[HSE06 on r2SCAN geometries] reduced-density amorphous InGaZnO4 (ρ = 5.24 g cm⁻³), O atom (bonded to 1 In and 2 Ga; 3.30 Å from the defect) at an O vacancy holding one H (charge -1; as H on metal; the missing O was bonded to 1 Ga and 2 Zn; nearest metals Zn at 1.3 Å, Zn at 1.6 Å, Ga at 1.7 Å, In at 3.1 Å and Zn at 3.5 Å) (remark: such values missed their lab check; a learned potential made the glass; metals trap two of the electrons, and in HSE06 such forms are almost never as stable as charge +1): ¹⁷O C_Q = 4.59 MHz
[HSE06 on r2SCAN geometries] amorphous indium gallium zinc oxide with an atomic ratio of In:Ga:Zn = 1:1:4, O atom (bonded to 2 In and 2 Zn; 3.70 Å from the defect) at interstitial H (charge -1; as a hydroxyl; nearest metals Zn at 2.4 Å, Zn at 2.5 Å, Ga at 2.5 Å, Ga at 2.8 Å and In at 3.2 Å) (remark: such values missed their lab check; a learned potential made the glass; it may ionize in a larger cell; metals trap two of the electrons, and in HSE06 such forms are almost never as stable as charge +1; includes a lasting rearrangement of the glass; the sign means little, as η is near 1): ¹⁷O C_Q = -2.64 MHz